First-principles data

[rev-vdW-DF2//r2SCAN+rVV10] amorphous Si₃N₄ film surface with NH₂ and NH site densities of 4.3 and 4.3 nm⁻², respectively, reaction N-H* + Ru(EtCp)2 → N-Ru(EtCp)* + EtCpH (Ru(EtCp)2 = bis(ethylcyclopentadienyl)ruthenium) at a full inhibitor layer of HCOOH (bound by HCOOH + NH2* → CHO2* + NH3; 4.3 per nm²), less one molecule per cell,, 1.16 nm² supercell (remark: not checked against measurements; its edge-sharing tetrahedra may be unusually reactive; one patch of a glass that a learned potential made; the slab has a lower form): reaction energy from the separated reactants to the adsorbed products = 0.91 eV
[RPBE//rev-vdW-DF2] surface reaction HfHCl_ads → HfCl_ads + H_ads on HfN(100), Hf/N termination (remark: this method puts whole depositions too far uphill; the program warned about an electronic state): reaction energy E_rxn, non-interacting separate adsorbates = 0.88 eV
[rev-vdW-DF2] surface reaction HCHO_ads → CH₂_ads + O_ads on NiSi(111), Ni/Si termination (remark: not checked against measurements): reaction energy E_rxn, non-interacting separate adsorbates = -1.08 eV
[optB88-vdW//rev-vdW-DF2] the reaction (Cp)* + O* → cyclo[CCHCHCHCH]* + OH* on Rh(211) (remark: not checked against measurements): reaction energy E_rxn, non-interacting separate adsorbates = 0.12 eV
[RPBE//rev-vdW-DF2] reaction H2* → 2 H* on Al-terminated θ-CuAl2(001) precovered with 15.7 Al per nm², surface cell area 1.46 nm² (remark: not checked against measurements; a stray imaginary mode, so a lower structure may lie near): reaction energy E_rxn, non-interacting separate adsorbates = -0.13 eV
[RPBE//rev-vdW-DF2] reaction H2O* + O* → 2 OH* on Mo/N-terminated β-Mo2N(001) (remark: not checked against measurements): reaction energy E_rxn, non-interacting separate adsorbates = -0.25 eV
[optB88-vdW//r2SCAN+rVV10] OH-terminated amorphous HfO₂ (6.7 OH nm⁻²), reaction O-H* + Hf(MeCp)2Me(OMe) → O-Hf(MeCp)2(OMe)* + CH4 (Hf(MeCp)2Me(OMe) = methoxo(methyl)bis(methylcyclopentadienyl)hafnium) at a full inhibitor layer of acetylacetone (enol) (bound by Hacac + OH* → C5H7O2* + H2O; 3.3 per nm²), 1.19 nm² supercell (remark: not checked against measurements; a surface atom is drawn up, over an unknown barrier; one patch of a glass that a learned potential made): reaction energy from the separated reactants to the adsorbed products = -0.35 eV
[optB88-vdW//rev-vdW-DF2] CH₂NH₂* → CH₂* + NH₂* on Si-terminated NbSi₂(101̄2) (remark: not checked against measurements): reaction energy E_rxn, non-interacting separate adsorbates = -0.93 eV
[optB88-vdW//rev-vdW-DF2] the reaction NH* → H* + N* on W(110) (remark: not checked against measurements): reaction energy E_rxn, non-interacting separate adsorbates = -0.20 eV
[r2SCAN+rVV10//rev-vdW-DF2] the reaction Ti(NH3)F3* → Ti(NH3)F2* + F* on N/Ti-terminated TiN(100) (remark: this method puts whole depositions too far uphill): reaction energy E_rxn, non-interacting separate adsorbates = 0.63 eV
[optB88-vdW//rev-vdW-DF2] dissociation of adsorbed SiH₂OC(CH₃)(CHC(CH₃)(O)) into adsorbed SiHOC(CH₃)(CHC(CH₃)(O)) and an adsorbed H atom on the (0001) surface of Ru (remark: not checked against measurements): reaction energy E_rxn, non-interacting separate adsorbates = -0.08 eV
[ωB97M-V//r2SCAN+rVV10] methylated amorphous SiO2 (a model of SiOCH), with 2.8 Si-CH3 and 1.4 OH per nm², reaction O-H* + Ru(dmbd)(CO)3 → O-Ru(CO)3(dmbd·H)* (Ru(dmbd)(CO)3 = tricarbonyl(2,3-dimethylbutadiene)ruthenium) at a full inhibitor layer of (dimethylamino)trimethylsilane (bound by SiMe3(NMe2) + H* → SiC3H9* + C2H7N; 0.7 per nm²), 1.45 nm² cell (remark: not checked against measurements; one patch of a glass that a learned potential made; the slab may have a lower form): reaction energy from the separated reactants to the adsorbed products = 0.08 eV
[r2SCAN+rVV10//rev-vdW-DF2] reaction step from Al(CH₃)₂* and MoCl₅* to Al(CH₃)₂Cl* and MoCl₄* on the Mo(321) facet (remark: this method puts whole depositions too far uphill): reaction energy E_rxn, non-interacting separate adsorbates = -0.58 eV
[rev-vdW-DF2] PH(a) → H(a) + P(a) dissociation step on the Co(0001) facet (remark: not checked against measurements): reaction energy E_rxn, non-interacting separate adsorbates = -0.56 eV
[optB88-vdW//rev-vdW-DF2] bond cleavage in Si₃H₈* yielding SiH₃SiH₂* and SiH₃* on a hexagonal MoSi₂(101̄1) surface terminated by Si atoms (remark: not checked against measurements; a bond is so stretched that an adsorbate may be little more than its pieces): reaction energy E_rxn, non-interacting separate adsorbates = -1.08 eV
[r2SCAN+rVV10//rev-vdW-DF2] reaction CHC* → C2* + H* on Si-terminated ZrSi2(021) (axes c < a < b) (remark: not checked against measurements): reaction energy E_rxn, non-interacting separate adsorbates = -0.19 eV
[r2SCAN+rVV10//rev-vdW-DF2] the reaction SiI2OH* → SiI2* + OH* on Ru/Si-terminated CsCl-type RuSi(110) (remark: not checked against measurements): reaction energy E_rxn, non-interacting separate adsorbates = 1.43 eV
[RPBE//rev-vdW-DF2] the reaction TaCl5* + AlH2* → TaCl4* + AlH2Cl* on Al-terminated Al3Ta(110) (remark: this method puts whole depositions too far uphill; the program warned about an electronic state): reaction energy E_rxn, non-interacting separate adsorbates = -1.51 eV
[r2SCAN+rVV10//rev-vdW-DF2] the reaction CH3CH* → CH2CH* + H* on Al-terminated RuAl(100) (remark: not checked against measurements): reaction energy E_rxn, non-interacting separate adsorbates = 0.28 eV
[r2SCAN+rVV10//rev-vdW-DF2] the reaction SiH2OC(CF3)(CHC(CF3)(O))* → hfac* + SiH2* on Ir(211), hfac: hexafluoroacetylacetonate (remark: not checked against measurements; a pose with a barely broken bond is lower): reaction energy E_rxn, non-interacting separate adsorbates = 0.00 eV
[rev-vdW-DF2] conversion of adsorbed AlH₃I and adsorbed ScI₂ into adsorbed AlH₂I and adsorbed ScHI₂ on Al/Sc-terminated Al₃Sc(111) (remark: this method puts whole depositions too far uphill; a pose with a barely broken bond is lower): reaction energy E_rxn, non-interacting separate adsorbates = -0.71 eV
[r2SCAN+rVV10] hydrogenated amorphous silicon carbide (a-SiC:H, 42 at.% H, Si₄₀C₄₄H₆₀ cell), reaction Si-Si + H2 → Si-H + H-Si of one molecule with one Si-Si bond, scission of a representative 2.41 Å Si–Si bond, attacked end attached to 3 C and 1 Si, leaving end to 3 C and 1 Si at 100°, 104° and 118° relative to the scissile bond (remark: this method missed its lab check on reaction energies; the glass is a bond-switching model): E(product) − E(empty glass) − E(free molecule) = 0.24 eV
[ωB97M-V//r2SCAN+rVV10] OH-terminated α-Al₂O₃(0001) with a bridging-OH coverage of 15.3 per nm², reaction O-H* + Ta(NMe2)5 → O-Ta(NMe2)4* + HNMe2 (first ligand exchange), 1.37 nm² surface cell (remark: not checked against measurements; other bonds change too): reaction energy ΔE, separated reactants → separated products = -0.28 eV
[r2SCAN+rVV10//rev-vdW-DF2] elementary step cyclo[CH(SiI₃)CHCHCHCH]_ads → Cp_ads + SiI₃_ads at the cobalt/silicon-terminated CoSi(100) surface (remark: not checked against measurements; the slab's lower magnetic state isn't used): reaction energy E_rxn, non-interacting separate adsorbates = -1.37 eV